Computed values

LiAlSi (F-43m), (100) surface, ending in half a plane of Si over LiAl; DFT-r2SCAN; surface energy 1.49 J/m2
cesium silver bismuth bromide double perovskite, (100) facet, terminated by a half-occupied layer of Cs2Br2 over AgBiBr4; r2SCAN+rVV10; surface energy 0.29 J/m2
orthorhombic nickel chromate (Cmcm, #63), (011) facet, terminated by 4 O over Cr; r2SCAN+U; surface energy 0.60 J/m2
tetragonal Rb3Mn2Cl7 (I4/mmm, #139), (001) facet, terminated by Cl over Rb; r2SCAN+U+rVV10; surface energy 0.17 J/m2
orthorhombic YRh4Si2 (Pnma, #62), (101) facet, terminated by Si over Rh; DFT-r2SCAN; surface energy 1.95 J/m2
cubic iron diselenide (Pa-3, #205), (110) facet, terminated by a half-occupied layer of Se over FeSe and Se; DFT-r2SCAN; surface energy 1.25 J/m2
MnP-type ZrTe (Pnma), (101) surface, ending in Te over Te and 2 Zr; DFT-r2SCAN; surface energy 0.72 J/m2
monoclinic Y5Ru2O12 (C2/m, #12), (100) facet, terminated by Y over Y and 2 O; DFT-r2SCAN; surface energy 1.66 J/m2
γ-CoV2O6 (P-1), (010) surface, ending in 3 O over V; r2SCAN+U; surface energy 0.51 J/m2
orthorhombic Bi2O2(SeO4) (Ccce, #68), (110) facet, terminated by O over Bi; DFT-r2SCAN; surface energy 0.26 J/m2
tetragonal ordered Zr0.5Ti0.5N (P4/mmm, #123), (100) facet, terminated by a half-occupied layer of ZrN over TiN; DFT-r2SCAN; surface energy 2.06 J/m2
hexagonal LiHg3 (P63/mmc, #194), (10-11) facet, terminated by 2 Hg over LiHg; DFT-r2SCAN; surface energy 0.45 J/m2